First-principles data

Within HSE06 on r2SCAN geometries, an O atom (bonded to 3 Ga at 1.83 to 2.09 Å) in amorphous Ga-Zn mixed oxide with a molar Ga-to-Zn ratio of 5:1 (quenched sample no. 8, free of defects) (remark: such values missed their lab check; a learned potential made the glass) is found to have a ¹⁷O NMR quadrupolar coupling parameter C_Q of 5.13 MHz. The reaction W-O + H2O → W-OH + H-O of one molecule with one W-O bond in amorphous WO3 (at one 1.69 Å bond picked as typical, with the attacked W bonded to 5 O, and the leaving O to 1 W, at the transition state) was studied in r2SCAN+rVV10 (remark: a learned potential made the glass; its cells are open ones, with large voids; the attacked bond doesn't fully break), where its imag. freq. (rest of host fixed) equals 1226 cm⁻¹, its d(W–O) between the attacked and leaving atoms equals 1.81 Å, its W(attacked)–O(molecule) distance equals 2.11 Å, its O–H distance (O from the molecule, H the transferred atom) equals 1.29 Å and its distance between the leaving-group oxygen and the transferring hydrogen equals 1.17 Å. Within r2SCAN + one-dimensional multiphonon theory with HSE06 coupling, F on O's site next to interstitial H in HfZrO4 [Pc] (on the O site with 1 Hf + 2 Zr neighbours at a mean 2.11 Å, net spin 1 μB at charge +1 and 0 μB at charge 0, in a metastable form at charge +1) (remark: one charge is never the lowest (negative U); the host also self-traps holes; from an extrapolated curve; depends on where the coupling is taken; such values missed their lab check badly, and real capture can be far faster) is found to have a direct MPE hole capture cross section at room temperature (initial charge 0) of 9.5e-15 cm². Within PBEsol on r2SCAN geometries, interstitial Rh in H-free amorphous SiOC at 9% C (defect charge +1, E<sub>F</sub> at mid-gap, mean over cells (lowest-energy site in each)) (remark: not checked against measurements; the glass is a bond-switching model; this method may prefer other sites) is found to have a solution energy with respect to elemental bulk Rh of 3.61 eV and a solution energy relative to a free Rh atom of -3.06 eV. The band of the bend of CH bonded to two C and Ru (mixed with the C-C stretch of CH bonded to two C and Ru; the 4th highest in wavenumber of 6 such; 6 modes per cell) at the reacting site after the step Ru(EtCp)2 → C14H17Ru* + H* (Ru(EtCp)2 dissociates at a C-H bond of an ethyl's CH3) on Ir(111), with a quarter layer of O in fcc hollows (2×2) (1.0 nm² cell) was studied in r2SCAN+rVV10 (remark: the product may have lower forms), where its band composition (share of the assigned motion) equals 59 %. Within transition-state theory on r2SCAN+rVV10, the reaction Si-O + NH3 → Si-NH2 + H-O of one molecule with one Si-O bond in Y<sub>2</sub>Si<sub>2</sub>O<sub>7</sub> in the amorphous state (one bond selected for low product energy, r = 1.65 Å, CN(attacked Si) = 4 O, CN(leaving O) = 1 Si + 2 Y, angles to the bond at the leaving atom 92° and 122°) (remark: not checked against measurements; a learned potential made the glass; other bonds change too; the search is unsure in glasses with a metal; includes the molecule's move from another atom, where it may react more easily; rough, as the saddle's unstable mode wasn't resolved; no tunnelling or back reaction) is found to have a lg k at 400 °C (rate constant k in s⁻¹, reactant molecule already beside the bond) of 7.0 and a lg k at 900 °C (rate constant k in s⁻¹, reactant molecule already beside the bond) of 9.4. Within HISS, Ge on Si's site next to P on Si's site in β-Si3N4 [P63/m] (net spin 0 μB at charge +1 and 1 μB at charge 0) (remark: one charge is never the lowest (negative U); this method missed its lab check) is found to have a (+/0) level relative to the valence band maximum of 5.27 eV and a (+/0) level's depth below the conduction band minimum of 1.36 eV. A free-standing 1.69 nm thick (111) film of HfN [Fm-3m] (13 atomic layers, both faces Hf-terminated) was studied in PBEsol on rescaled r2SCAN geometries (remark: not checked against measurements), where its E − E<sub>bulk</sub> per atom (0 K, μ of excess atoms set to that of metallic Hf) equals 0.177 eV/atom and its surface energy per nominal area at 0 K (excess atoms referenced to Hf metal) equals 2.12 J m⁻². A surface O atom (bonded to 2 Hf, and to Al of the adsorbate; level with the adsorbate-free surface's top heavy atom) beside intact adsorbed AlMe2(OiPr) on clean m-HfO<sub>2</sub>(-111) (surface coverage 0.76 nm⁻²) was studied in HSE06 ΔSCF on r2SCAN+rVV10 geometries (remark: its lab check passed, but had no case like this), where its O 1s binding energy (referenced to the vacuum level of the adsorbate-free surface, calibrated to one measured line) equals 535.32 eV and its O 1s CLS relative to the substrate component equals -0.16 eV. Within rev-vdW-DF2, MoCl<sub>5</sub>* dissociation into MoCl<sub>4</sub>* and Cl* on Si-terminated Mo<sub>3</sub>Si(110) with 17.7 preadsorbed Mo atoms per nm² (periodic surface cell of 1.35 square nanometres) (remark: this method missed its lab check on clean surfaces' barriers; a reactant or product has no intact minimum; the clean surface's value is doubtful; further bonds break past the saddle) is found to have a change in transition-state energy from the clean surface, with both energies relative to the gas of -4.53 eV. Within HSE06 on r2SCAN geometries, Sb-doped ZnSe (F-43m, 6.25% of Se sites substituted, 1.4×10²¹ cm⁻³) (non-SOC calculation, ordered array of neutral impurities, host at its undoped r2SCAN lattice constants) (remark: not checked against measurements) is found to have a theoretical undoped band-gap energy E<sub>g0</sub> of 2.377 eV. the reaction Mo(NH3)P(PF3)* → Mo(NH3)P* + PF3* on Mo/N-terminated β-Mo2N(001) was studied in rev-vdW-DF2 (remark: this method missed its lab check; only an estimate, as no saddle converged; further bonds break past the saddle; the top lies below the separated reactants or products), where its activation energy from the adsorbed reactant equals 0.15 eV. Within r2SCAN, a Ga atom (bonded to 5 O; 3.95 Å from the defect) (the lower in coupling of 2 such) at an O vacancy holding one H (charge +1; as H on metal; the missing O was bonded to 1 In, 1 Ga and 1 Zn; nearest metals In at 1.7 Å, Zn at 2.1 Å, Ga at 2.4 Å, In at 3.2 Å and In at 3.4 Å) in a-In–Ga–Zn–O with cation ratio In:Ga:Zn = 2:3:1 (remark: such values missed their lab check; a learned potential made the glass; includes a lasting rearrangement of the glass) is found to have a ⁷¹Ga quadrupolar coupling constant C_Q of -20.3 MHz and an electric field gradient asymmetry parameter of 0.80. Within RPBE//r2SCAN+rVV10, the etch step (*Ge)2GeI2 + I(g) → (*Ge)GeI3 + *Ge• (I• breaking the Ge-Ge back bond; once the site has reacted with 1 HI) on Ge(111) with a full layer of H, one on each top Ge atom (in-plane supercell area: 1.25 nm2) (remark: not checked against measurements; without the halogen atom's spin-orbit coupling) is found to have a pre-reaction adsorption energy, negative for a bound state of -0.31 eV and a reaction energy ΔE = E(product) − E(separated reactants), most favorable site found of -0.60 eV. Within r2SCAN, Fe replacing Ga near the interface of an amorphous Al<sub>2</sub>O<sub>3</sub> layer on amorphous InGaZnO<sub>4</sub> (5-coordinated site (all O) in amorphous InGaZnO<sub>4</sub>, 0.4 Å away from interface 2) (remark: one site in one model; the glass itself may hold the carrier) is found to have a Fermi level above the amorphous InGaZnO<sub>4</sub> VBM at which charge states +1 and 0 have equal formation energy of 0.91 eV. An In atom (bonded to 6 O and 1 H; to 6 O without the defect; 2.43 Å from the defect) at interstitial H (charge -1; as H on metal; nearest metals In at 2.0 Å, In at 2.1 Å, In at 2.1 Å, In at 2.4 Å and In at 4.0 Å) in amorphous In-Ga mixed oxide with a molar In-to-Ga ratio of 3:1 was studied in r2SCAN (remark: not checked against measurements; a learned potential made the glass; usually not the lowest form at this charge; without the cell's charged background, about 0.2 eV higher per unit of positive charge; with the core hole its sign may differ), where its initial-state ΔBE(In 1s) vs. the In mean in the defect-free film equals -0.11 eV and its In 1s binding energy shift in the initial-state approximation, relative to the same atom without the defect equals -0.02 eV. Within PBEsol ΔSCF on r2SCAN+rVV10 geometries, a surface Ti atom (bonded to 5 O, and to Cl of the adsorbate; 1.6 Å below the adsorbate-free surface's top heavy atom; one of 2 alike) beside intact adsorbed SiCl4 on hydroxylated anatase TiO<sub>2</sub>(001) at a terminal OH coverage of 4.7 nm⁻² (surface coverage 0.78 nm⁻²) (remark: its lab check passed, but had no case like this; the real surface's full reconstruction is left out; less sure for a transition metal in a compound) is found to have a Ti 2p3/2 CLS relative to the substrate component of -0.06 eV. Within binary-encounter-Bethe (BEB) theory on G0W0 levels//ωB97X-D3(BJ), gaseous MnO (name: manganese monoxide) (remark: not checked against measurements) is found to have a total EI cross section (70 eV) of 6.10 Å², a total EI cross section (100 eV) of 6.17 Å², a total EI cross section (200 eV) of 5.36 Å², a total EI cross section (500 eV) of 3.46 Å² and a total EI cross section (1000 eV) of 2.19 Å². gaseous MnEt(CO)4 (name: tetracarbonyl(ethyl)manganese) was studied in ωB97M-V//ωB97X-D3(BJ) (remark: not checked against measurements; far from the other functionals; the double hybrid and the other functionals disagree), where its adiabatic ionisation energy equals 7.45 eV. Within HSE06, an O atom (bonded to 1 Si at 1.60 Å and 1 Hf at 2.03 Å with an angle of 100°; 4.4 Å from the defect's centre; 0.7 Å into the amorphous SiO2 from the interface) at an O vacancy (charge 0; 0.6 Å into the amorphous SiO2 from the interface) in a stack of o-Hf<sub>0.5</sub>Zr<sub>0.5</sub>O<sub>2</sub>(100) on a-SiO<sub>2</sub> (remark: one small model of the interface; the alloy is an ordered stand-in; includes a wider rearrangement of the stack) is found to have an O IAO charge (ground state) of -0.87 e. A Ga atom (bonded to 4 O; 3.58 Å from the defect) at interstitial H (charge +1; as a hydroxyl; nearest metals Ga at 2.4 Å, Ga at 2.5 Å, Ga at 2.7 Å, Ga at 3.0 Å and Ga at 3.5 Å) in amorphous Ga2O3 was studied in r2SCAN (remark: such values missed their lab check; a learned potential made the glass; includes a lasting rearrangement of the glass), where its ⁷¹Ga quadrupolar coupling constant C_Q equals 15.4 MHz and its electric field gradient asymmetry parameter equals 0.54. The reaction OH(surface) + 1/2 F2(g) → F(surface) + 1/2 O2(g) + 1/2 H2(g) on OH/H-terminated GaN(10-10) (OH on every top Ga, H on every top N) with 2.0 OH nm⁻² exchanged for F (in-plane supercell area: 0.99 nm2) was studied in rev-vdW-DF2//r2SCAN+rVV10 (remark: not checked against measurements), where its mean energy of reaction for building up this coverage from zero equals -0.52 eV. the gas-phase dissociation NbO(OH)(OiPr)2⁻ → NbO(OiPr)2⁻ + OH was studied in ωB97M-V//ωB97X-D3(BJ) (remark: not checked against measurements), where its dissociation energy at 0 K equals 4.23 eV. Within r2SCAN ΔSCF, a metal with a share of the trapped electrons at an O vacancy (charge 0) in a-In–Ga–Zn–O with cation ratio In:Ga:Zn = 1:2:1 (remark: not checked against measurements; a learned potential made the glass; some sites include a lasting rearrangement of the glass) is found to have a mean shift in In 3d core-electron binding energy (ΔCEBE) across 17 sites where the atom is indium, measured from that element's average in the defect-free film of -0.34 eV, a lowest shift in In 3d core-electron binding energy (ΔCEBE) among 17 indium sites, measured from the indium mean in the defect-free film of -0.93 eV, an E<sub>b</sub>(In 3d, highest of 17 In sites) − E<sub>b</sub>(In 3d, defect-free film mean) of 0.23 eV, a dispersion (1 s.d.) of indium 3d core-level shifts among the 17 such sites occupied by indium of 0.34 eV, an In 3d core-level shift (CLS) averaged over the 3 sites with 3 O as bonded neighbours and referenced to the mean In binding energy in the defect-free film of -0.23 eV and an In 3d core-level shift (CLS) averaged over the 10 sites with 4 O as bonded neighbours and referenced to the mean In binding energy in the defect-free film of -0.30 eV.